1. TiCr2SiC4 [P3m1]: r2SCAN meta-GGA (remark: without LO-TO splitting) maximum zone-center phonon frequency (no LO-TO splitting) 753 cm⁻¹
2. BiAlO3 [Cm]: HSE06 hybrid DFT frequency of the highest optical mode at Γ in the computed cell 766.5 cm⁻¹
3. full-Heusler ScCo2Sn: RPA@PBEsol (remark: doubtful: it includes the strain energy of another functional's geometry) ΔEf -0.40 eV per atom
4. SrZn2P2 [P-3m1]: DFT (PBEsol) GH 44.41 GPa, VRH Young's modulus 110.2 GPa, elastic stiffness constant C11 147.0 GPa, elastic stiffness constant C12 35.53 GPa, elastic stiffness constant C13 35.65 GPa
5. ordered HgS0.5Se0.25Te0.25 [Cm], on the lattice of Pb4S2SeTe: PET-OMAD-S (machine-learned potential) lowest q = 0 optical phonon frequency ν_opt (minus sign if imaginary) -100.7 cm⁻¹
6. TeSe2 [C2], -2% uniaxial strain along [010]: rVV10 (remark: doubtful: it relaxed to a cell whose proportions differ from the given one's by over 8%) strain energy Es 0.949 meV per atom, uniaxial normal stress (compression negative) -0.512 GPa
7. Sr2MnO2Cl2 [I4/mmm], -0.8% uniaxial strain along [001]: r2SCAN+rVV10 volume per atom 18.2 A^3/atom
8. Ba3Sr4O7 [Immm], -3.6% uniaxial strain along [001]: HSE06 hybrid DFT calculated minimum direct band gap 3.825 eV
9. Sr4GeTeI2 [P2/m], +1.5% uniaxial strain along [100]: DFT (PBEsol) (remark: without LO-TO splitting) maximum zone-center phonon frequency (no LO-TO splitting) 160 cm⁻¹
10. Zr2ZnC [R-3m]: r2SCAN meta-GGA calculated energy gap 0.00 eV
11. LiTiNO [P-6m2]: PET-MAD-S 1.6 (machine-learned potential) incompressibility 169 GPa
12. ordered In0.6Al0.4P0.4Sb0.6 [R3m]: r2SCAN+SOC volume per atom 28.9 A^3/atom